Formula	Space group	Case	Functional	Remark	Maximum atomic displacement in the host lattice [Å]
2H-tungsten diselenide	-	neutral H interstitial, supercell size: 24 atoms	PBE+D3(BJ)	-	0.088
rhombohedral arsenic	-	neutral He interstitial, supercell size: 32 atoms	PBEsol	-	0.166
InGaAl2Sb4	Pmm2	neutral H interstitial, 32-atom cell	PBEsol	-	0.625
CaSiSr	Pnma	neutral Ca self-interstitial, supercell size: 24 atoms	PBEsol	-	0.607
NbTe4W	P-6m2	neutral Nb self-interstitial, supercell size: 24 atoms	rev-vdW-DF2	-	1.115
TiRu3O8	R-3	neutral H interstitial, 24-atom cell	PBEsol	-	0.247
Na2S	Pnma	neutral Na interstitial, 24-atom cell	PBEsol	-	0.859
AlGaInSb3	Imm2	neutral Al self-interstitial, 30-atom supercell at +2% (100) epitaxial strain, {100} in tetragonal indexing	PBEsol	-	2.655
GeSeSnTe	R3m	neutral Cu interstitial, supercell size: 28 atoms	PBE	-	0.607
B6Mn2Ti	R-3m	neutral H interstitial, supercell size: 36 atoms	PBE	-	0.073
lithium gallium telluride	P-4m2	neutral Te self-interstitial, supercell size: 32 atoms	PBEsol	-	1.453
beta-indium(I) chloride	-	neutral H interstitial, supercell size: 24 atoms	PBE	-	2.256
nickel metaphosphate	P-31m	neutral O vacancy, supercell size: 27 atoms	PBEsol	not the ground state	0.109
rock-salt HfN	Fm-3m	neutral N interstitial, 32-atom cell	PBE	-	0.329
CNZr2	R-3m	neutral O interstitial, supercell size: 28 atoms	PBEsol	-	0.270
Ge3O8Si	P2	neutral F interstitial, supercell size: 24 atoms	PBE	-	0.582
MgGeCS	Pmm2	neutral S-on-Ge antisite, 32-atom cell	r²SCAN	-	0.405
MoS2Se2W	P3m1	neutral Cu interstitial, supercell size: 24 atoms	rev-vdW-DF2	-	0.171
MoS8Ta2W	Pmm2	neutral Ta self-interstitial, supercell size: 24 atoms	PBE+D3(BJ)	-	0.115
GaAl2N3	P-3m1	neutral N interstitial, 24-atom cell	r²SCAN	-	0.581
Al4N3P	Pm	neutral Al vacancy (site 1 of 4), 32-atom supercell, +1.5% in-plane biaxial strain, (001)-oriented in the ordered crystal's frame	PBE	-	0.556
MgZnSn2O6	R3	neutral H interstitial, 40-atom cell	PBEsol	-	0.248
GeO4Si	P2_1	neutral O vacancy (site 3 of 4), supercell size: 24 atoms	PBEsol	doubtful	0.809
N5Ti4Zr	I4/m	neutral O interstitial, supercell size: 30 atoms	PBEsol	-	0.392
Ge5N8Si	Pm	neutral Cu interstitial, supercell size: 28 atoms	r²SCAN	-	0.399
pentaniobium trisilicide	P6_3/mcm	neutral Nb vacancy (15-fold site), supercell size: 32 atoms	PBE	-	0.177
Pt2S3Te	P3m1	neutral Pt self-interstitial, supercell size: 24 atoms	PBE+D3(BJ)	-	0.409
sodium hydroxide	Pbcm	neutral Li interstitial, supercell size: 24 atoms	PBEsol	-	1.415
AlGa2InO6	Cm	neutral O vacancy (next to 1 Ga), supercell size: 30 atoms	PBE	-	0.272
HfO8Ta2Zr	Pm	neutral O self-interstitial, supercell size: 24 atoms	r²SCAN	-	0.268
rock salt scandium phosphide	Fm-3m	neutral H interstitial, supercell size: 32 atoms	PBE	-	0.091
silicon dioxide	I-4	neutral Si self-interstitial, supercell size: 36 atoms	PBE	-	1.320